With GGA-PBEsol, we obtain for the (100) surface of TiNiGeSi in Pmn21 (5.7 Å film) a mean distance to the nearest neighbour of 2.448 Å, a distance between the film's outermost nuclei of 4.295 Å and a shortest distance between two atoms of 2.339 Å.
With GGA-PBE, we obtain for the (100) face of Cu<sub>3</sub>SbSe<sub>4</sub> in I-42m (thickness t = 14.3 Å) a mean distance to the nearest neighbour of 2.416 Å, a distance between the film's outermost nuclei of 14.07 Å and a shortest distance between two atoms of 2.330 Å.
With r²SCAN, we obtain for the (11-20) surface of SbTiO3 in R3m (8.5 Å film) a mean distance to the nearest neighbour of 1.916 Å, a distance between the film's outermost nuclei of 9.986 Å and a shortest distance between two atoms of 1.804 Å.
With GGA-PBEsol, we obtain for the (11-20) surface of NiAuCu2In2 in P3m1 (6.6 Å film) a mean distance to the nearest neighbour of 2.626 Å, a distance between the film's outermost nuclei of 4.857 Å and a shortest distance between two atoms of 2.547 Å.